DFT results

PBE0-1/3 run on chromium disilicide (#70), shear strain of +1.12% between the [010] and [100] directions (remark: doubtful: the k-points may have missed a band edge, or a crossing of bands) finished: theoretical Eg = 1.78 eV [measured: unstrained CrSi2 (P6222): band gap = 0.3 eV (approximate)]
PBEsol+DMFT run on MgTiFe4 (F-43m), +1% uniaxial strain along [111], other dimensions held finished: theoretical Eg = 0.00 eV
r2SCAN run on OsRuRh8 (P2/m) finished: theoretical Eg = 0.00 eV
HSE06 run on hafnium germanate (#119) finished: theoretical Eg = 4.80 eV
PBE0@PBE run on GeSiO4 (#1) finished: theoretical Eg = 7.25 eV
r²SCAN50 run on KBi2NbO6 (potassium bismuth niobium oxide) (#12) finished: theoretical Eg = 6.80 eV
r2SCAN run on Sc-Ti-Pd compound Sc2TiPd (#123) finished: theoretical Eg = 0.00 eV
HSE06 run on Ti2Si3C5 (I-4m2) finished: theoretical Eg = 1.05 eV
evGW0@r²SCAN run on cesium silver indium chloride double perovskite finished: theoretical Eg = 2.97 eV
HSE06 run on HfNb2MoC4 (C2/m) finished: theoretical Eg = 0.00 eV
SCAN run on CS14 (#166), at 1 GPa finished: theoretical Eg = 2.73 eV
vdW-DF3-opt2 run on TiPdGe (titanium palladium germanide) (#189), +2.4% [0001] uniaxial strain finished: theoretical Eg = 0.00 eV
PBEsol+SOC run on VZrS2Se2 (#12) finished: theoretical Eg = 0.00 eV
HSE06+D3 run on SbSe2 (C2/m), -1% biaxial strain in the (001) plane finished: theoretical Eg = 1.25 eV
HSE06 run on MgCd2Hg2Te5 (magnesium cadmium mercury telluride) (#119), -2% [001] uniaxial strain finished: theoretical Eg = 1.00 eV
r²SCAN+D3(BJ) run on C4H5NO4S (#2), (001) in-plane biaxial strain of +1.5% finished: theoretical Eg = 3.96 eV
HSE06 run on Zr-Ti-Ta-Bi compound Zr4Ti2TaBi (#38) finished: theoretical Eg = 0.00 eV
HSE06 run on MoInO4 (molybdenum indium oxide) (#164) finished: theoretical Eg = 4.66 eV
PBEsol+DMFT run on Fe3GaN (Cmcm), +1% biaxial strain in the (001) plane finished: theoretical Eg = 0.00 eV
r²SCAN-L run on InGa5P3Sb3 (P3m1) finished: theoretical Eg = 0.00 eV
MS1 run on In2Al2NAs3 (#25) finished: theoretical Eg = 0.00 eV
r²SCAN+D3(BJ) run on TiZr2S5Se (#8), (001) in-plane biaxial strain of -2.25% finished: theoretical Eg = 0.50 eV
HSE06 run on Ga6AlSb3As4 (#44) finished: theoretical Eg = 0.88 eV
r2SCAN run on MgV2O5 (magnesium vanadium oxide) (#63) finished: theoretical Eg = 1.26 eV
WC run on ramsdellite titanium dioxide (#62) finished: theoretical Eg = 2.53 eV [measured: TiO2 (phase not stated): band gap = 3.0 eV (298 K)]
HSE06+D3(BJ) run on Te (P41) finished: theoretical Eg = 0.40 eV [measured: Te (trigonal): band gap = 0.33 eV (300 K, direct)]
HSE06 run on RuFeP4 (ruthenium iron phosphide) (#10), (001) in-plane biaxial strain of -1% finished: theoretical Eg = 1.08 eV
B3LYP run on YScTl2Se4 (P2/m) finished: theoretical Eg = 1.80 eV
HSE06 run on Au-Pb compound AuPb (#194), lattice parameters set to AuSn values finished: theoretical Eg = 0.00 eV
PBEsol run on In4MnPd5 (P4/mmm) (remark: not the ground state) finished: theoretical Eg = 0.00 eV
PBEsol run on Pt10PbGe (platinum lead germanide) (#47), lattice parameters set to Pt10SnPb values finished: theoretical Eg = 0.00 eV
HSE06 run on TlInSn2Bi2 (Pc) finished: theoretical Eg = 0.00 eV